DFT results

compound & system & functional & remark & result \\
\hline
Ni replacing Cu at the Σ5 (310) symmetric tilt boundary about [001] in the θ phase CuAl$_2$ & A = 0.91 nm² per solute & DFT-PBEsol & not checked against measurements & solute segregation energy to the energetically preferred site from a substitutional site in bulk CuAl$_2$ (negative if bound) -0.04 eV \\
Co substituting for Cu at the coincidence interface of Al-terminated θ-CuAl2(001) with O-terminated α-quartz SiO2(0001) & substituting for Cu 2.2 Å from the interface plane, one solute atom per 1.08 nm², matched at 3:5 surface cells, rotated by 15°, SiO2 strained by 3.5% and -0.4% & DFT (r2SCAN) & not checked against measurements; an idealized interface, with no sites tried inside the SiO2; the partner has distorted & segregation energy relative to a substitutional site in bulk CuAl$_2$ (negative = favorable segregation) -0.44 eV \\
substitutional Zn on the Cu sublattice at the Al-terminated θ-CuAl$_2$(001)/TiN(001) coincidence interface & interfacial solute density of one atom per 0.72 nm², 1:4 surface cells in coincidence at 0°, TiN side strained by 0.3% and 0.3% & DFT-PBEsol & not checked against measurements; an idealized interface, with no sites tried inside the TiN & solute segregation energy to the energetically preferred site from a substitutional site in bulk CuAl$_2$ (negative if bound) 0.17 eV \\
Si substituting for Al at the coincidence interface of Al-terminated θ-CuAl2(001) with Ti(0001) & area per solute 1.08 nm², surface cell ratio 3:15, relative rotation 15°, residual Ti strain 0.1% / -3.6% & DFT (r2SCAN) & not checked against measurements; an idealized interface, with no sites tried inside the Ti; the partner has distorted; may depend strongly on the coverage; the host has moments that may be an artifact; the interface was relaxed in a higher electronic state; the solute relaxes over 1 Å off that site & solute segregation energy to the energetically preferred site from a substitutional site in bulk CuAl$_2$ (negative if bound) -0.79 eV \\